We ran r2SCAN on Hf2GeSi3 (Amm2) and found that its E_f is -0.53 eV atom⁻¹.

We ran r2SCAN on Cu2Nb3O10 (P21/c, no. 14) and found that its net magnetic moment μ is 0.20 Bohr magnetons per atom.

When RhPtSb2 (P-6m2, no. 187) is calculated with OFR2, the net magnetic moment μ is 0.00 Bohr magnetons per atom.

We ran r2SCAN on BaIn3Ta4O12 (R-3m) and found that its atomic volume is 15.0 A^3/atom.

When CaMn2AsN (Cmcm, no. 63) is calculated with r2SCAN, the E_f is -0.87 eV atom⁻¹.

We ran r²SCANh on Ba7CuAl17Se32 (P1, no. 1) and found that its computed bandgap is 2.77 eV.

When ordered Ba0.25Ca1.75NBr (R3m, no. 160) is calculated with r2SCAN, the bulk modulus is 56 GPa.

When Li2GdAlO4 (I-42m) is calculated with HSE06, the E_f is -2.84 eV atom⁻¹.